formula & space group & functional & result \\
\hline
LaPdAgAu & R3m, No. 160 & r2SCAN & field gradient Vzz (La) -5.67 ×10²¹ V/m²; field gradient's asymmetry (La) 0.00; quadrupole coupling size (La) 28.3 MHz; highest NQR line (La) 6.05 MHz; field gradient Vzz (Pd) 9.95 ×10²¹ V/m²; field gradient's asymmetry (Pd) 0.00 \\
Cs₄ZnS₃ & P2₁/c, No. 14 & r²SCAN+rVV10 & volume 37.9 Å³ per atom \\
Y6As5Te & C2/m & r²SCAN+rVV10 & band centre from the Fermi level (filled shells, Te 5s) -12.47 eV; electrons per atom (filled shells, Te 5p) 4.5; band centre from the Fermi level (filled shells, Te 5p) -4.09 eV \\
CaCN2 & R-3m & r2SCAN & electron density of states mass 0.63 m_e; effective density of conduction states at 300 K 1.2e+19 per cm³; distance to the next conduction band 2.44 eV; hole mass 1.1 m_e; hole density of states mass 2.0 m_e; effective density of valence states at 300 K 6.8e+19 per cm³ \\